compound; space group; case; method; result
CaInF6; Fm-3m, cubic; -; DFT-LDA; calculated energy band gap 0.00 eV
C6H6N2O2Te; P-1, triclinic; -2% equibiaxial strain in (001); HSE06+D3(BJ); calculated energy band gap 2.93 eV
RuGaCl6; R-3, rhombohedral; -; HSE03; calculated energy band gap 1.37 eV
ZrCoNi; Cmcm, orthorhombic; -; EAM (force field); mean atomic volume 14.1 Å³/atom